First-principles data

hexagonal InBC (space group P-6m2)
functional: rev-vdW-DF2
remark: doubtful: it includes the strain energy of another functional's geometry
E_form: 0.4 eV per atom

tetragonal lead iron oxide (PbFeO2) (space group P4/mmm)
functional: PW91
E_form: -0.6 eV per atom

NiAs-type TiS
functional: rVV10
remark: doubtful: it includes the strain energy of another functional's geometry
E_form: -1.5 eV per atom
expt.: formation enthalpy -1.39 eV/atom (hexagonal, 298 K)

trigonal magnesium zinc oxide (MgZn2O3) (space group P3m1), ordered P3m1 structure with 33% unlike-atom pairs
functional: DFT-PBEsol
remark: doubtful: it includes the strain energy of another functional's geometry
E_form: -1.8 eV per atom

hexagonal TaMoS2Se2 (space group P-6m2)
functional: DFT-r2SCAN
remark: doubtful: it includes the strain energy of another functional's geometry
E_form: -1.0 eV per atom

tetragonal potassium lanthanum ruthenium oxide (KLaRu2O6) (space group P4/mmm)
functional: SevenNet-0 (machine-learned potential)
E_form: -1.7 eV per atom

Pt2SnSi (space group Pmc21)
functional: PET-OMAD-S (machine-learned potential)
E_form: -0.6 eV per atom

monoclinic ordered Zr0.25Ti0.75Si (space group Pm)
functional: PET-MAD-S 1.6 (machine-learned potential)
E_form: -0.8 eV per atom

trigonal hafnium vanadium aluminum carbide (Hf3V3Al6C10) (space group P-3m1)
functional: SevenNet-l3i5 (machine-learned potential)
E_form: -0.4 eV per atom

rhombohedral Mn2Sb3V3O14 (space group R-3m)
functional: PBE+U
E_form: -2.0 eV per atom

orthorhombic Ga3AlN3As (space group Amm2)
functional: DFT-PBE
E_form: -0.3 eV per atom

rock-salt TaC (space group Fm-3m)
functional: DFT (LDA)
E_form: -0.7 eV per atom
expt.: formation enthalpy -35 kcal/mol (298 K)

tetragonal calcium zirconium tin carbide (Ca3Zr3Sn2C2) (space group P-4m2)
functional: DFT-PBEsol
E_form: -0.4 eV per atom

trigonal vanadium molybdenum nitride (VMo3N4) (space group P-3m1)
functional: MACE-MPA-0 (machine-learned potential)
E_form: -0.6 eV per atom

tetragonal barium lead zirconium oxide (BaPbZr2O6) (space group P4mm)
functional: MACE-MPA-0 (machine-learned potential)
E_form: -3.0 eV per atom

TaCdSe2 (space group P-6m2)
functional: SevenNet-0 (machine-learned potential)
E_form: -0.6 eV per atom

tetragonal WGeSi (space group P4mm)
functional: DFT-r2SCAN
remark: doubtful: it includes the strain energy of another functional's geometry
E_form: -0.1 eV per atom

orthorhombic ZnGeN2
functional: WC
remark: doubtful: it includes the strain energy of another functional's geometry
E_form: -0.3 eV per atom

monoclinic Sb2SeTe2 (space group C2/m)
functional: PBEsol+D3(BJ)
remark: doubtful: it includes the strain energy of another functional's geometry
E_form: -0.1 eV per atom

tetragonal Pt-Ag-Zn compound Pt6AgZn (space group P4/mmm)
functional: PET-OMAD-S (machine-learned potential)
E_form: -0.1 eV per atom

tetragonal lithium aluminum tin phosphide (LiAlSn2P4) (space group I-4)
functional: PBE+D3(BJ)
E_form: -0.3 eV per atom

tetragonal barium lead aluminum telluride (BaPbAl4Te8) (space group P422)
functional: DFT-PBEsol
remark: doubtful: it includes the strain energy of another functional's geometry
E_form: -0.6 eV per atom

tetragonal RbWN2F (space group P4/mmm)
functional: optB86b-vdW
E_form: -0.9 eV per atom

VSnTe4 (space group P3m1), spins ferromagnetic
functional: PBE+D3(BJ)
E_form: -0.1 eV per atom